Simulation summary

gaseous AsOF, name: fluorooxoarsenic by ωB97M-V//ωB97X-D3(BJ) -> GS spin multiplicity 1
gaseous Y(EtCp)2⁻, anion of: bis(ethylcyclopentadienyl)yttrium by ωB97M-V//ωB97X-D3(BJ) (remark: spin-contaminated) -> GS spin multiplicity 1
gaseous IrCp(PF3)⁺, cation of: (cyclopentadienyl)(trifluorophosphine)iridium by ωB97M-V//ωB97X-D3(BJ) -> GS spin multiplicity 2
gaseous HfCpF2⁺, cation of: (cyclopentadienyl)difluorohafnium by ωB97M-V//ωB97X-D3(BJ) -> GS spin multiplicity 1